Simulation summary

1. (101) surface of α-cristobalite SiO2 with 4.9 NH2 groups per nm², band of the twist of NH2 bonded to Hf and Si (the higher in wavenumber of 2 such; one mode per cell) at the reacting site after the step N-H* + HfCl4 → N-HfCl3* + HCl, cell covering 1.6 square nanometres: DFT (PBEsol) (remark: not checked against measurements; one of several forms of this termination; the product may have lower forms; rough, from few k-points) infrared band strength per cell, summed over the two in-plane axes 84 km/mol